formula, symmetry, system, method, remark, result
MgZn₅O₆, #8, +0.8% biaxial strain in the (001) plane, vdW-DF-cx, -, harmonic mean of the directional hole effective masses 0.600 m_0; strain energy 0.768 meV/atom; mean in-plane stress (negative in compression) 1.367 GPa
NaScZn₄As₄, #10, -, r²SCAN, doubtful: the gap is so narrow that the bands may be inverted, harmonic mean of the directional hole effective masses 0.182 m_0
LiCuHgI₄, #16, -, mBJ, -, harmonic mean of the directional hole effective masses 1.803 m_0
MgIn₂HfO₆, #164, -, r²SCAN, doubtful, harmonic mean of the directional hole effective masses 1.682 m_0
NaInSTe, #24, -, PBEsol, -, harmonic mean of the directional hole effective masses 0.442 m_0
PbF2, Fm-3m, at 2.5 GPa, PBEsol+SOC, doubtful, harmonic mean of the directional hole effective masses 4.409 m_0
La₂Ag₂Zr₃O₁₀, #139, -, PBE+U, doubtful, harmonic mean of the directional hole effective masses 2.079 m_0
Pb₂BiTaO₆, #38, -0.75% biaxial strain in the (001) plane, PBEsol, doubtful, harmonic mean of the directional hole effective masses 0.599 m_0
Pb₂ZrSnO₆, #123, at 9 GPa, PBE, doubtful, harmonic mean of the directional hole effective masses 0.493 m_0
Ba₂LaAsO₆, #225, -, PBEsol, doubtful, harmonic mean of the directional hole effective masses 1.564 m_0
ordered Ga₀.₇₅Al₀.₂₅N, #6, -1% biaxial strain in the (001) plane, revTPSS, -, harmonic mean of the directional hole effective masses 0.502 m_0
PdF2-type MgF₂, -, at 5 GPa, PBE, doubtful, harmonic mean of the directional hole effective masses 2.947 m_0
HfS₂, #164, on the lattice of HfSe2, r2SCAN+D3(BJ), -, harmonic mean of the directional hole effective masses 0.983 m_0
LaAgO2, R-3m, -, PBE, doubtful, harmonic mean of the directional hole effective masses 1.306 m_0
ordered W₀.₅Mo₀.₅S₂, #187, +3.6% shear strain between [1-100] and [0001], GFN1-xTB (tight binding), doubtful: it relaxed to a cell whose proportions differ from the given one's by over 8%, harmonic mean of the directional hole effective masses 0.720 m_0; strain energy 0.625 meV/atom; shear stress τ 0.305 GPa
AlB₃N₄, #44, at 4 GPa, PBE+D3(BJ), doubtful, harmonic mean of the directional hole effective masses 1.107 m_0